We ran r2SCAN+rVV10 with HSE06 band edges on Mo replacing Cd (MoCd) in ordered Mg0.75Cd0.25Te [P-43m] (ordered phase of the alloy, optimal growth conditions for incorporation, chemical potentials of -0.03 eV (Mo) and -0.54 eV (Cd) relative to their elemental references) (remark: an unsure finite-size correction; not checked against measurements) and found that its energy of formation for net charge +3 with the electron chemical potential at the VBM is 1.43 eV.
We ran r2SCAN+rVV10 with HSE06 band edges on Na on Ga's site in GaAlSb2 [P-4m2] (an ordered alloy, in the growth that favours it most, with chemical potentials relative to the elements of -0.88 eV for Na and -0.41 eV for Ga) (remark: not checked against measurements) and found that its energy of formation for net charge 0 with the electron chemical potential at the VBM is 2.67 eV, its energy of formation for net charge -1 with the electron chemical potential at the VBM is 2.74 eV, its energy of formation for net charge -2 with the electron chemical potential at the VBM is 3.13 eV and its formation energy with the Fermi level at midgap is 2.04 eV.
When Rh on Ca's site in CaF2 [Fm-3m] (with the pure elements as reservoirs) is calculated with hybrid DFT (HSE06) (remark: a hybrid suits this metal reservoir poorly; not checked against measurements), the energy of formation for net charge -1 with the electron chemical potential at the VBM is 14.12 eV, the energy of formation for net charge -2 with the electron chemical potential at the VBM is 22.37 eV and the energy of formation for net charge -3 with the electron chemical potential at the VBM is 31.02 eV.
We ran r2SCAN with HSE06 band edges on interstitial W in InAl3As4 [P-43m] (an ordered alloy, in the growth that favours it most, with chemical potentials relative to the elements of 0 eV for W) (remark: a lower state may be missing; an unsure finite-size correction; not checked against measurements) and found that its energy of formation for net charge +3 with the electron chemical potential at the VBM is 2.90 eV.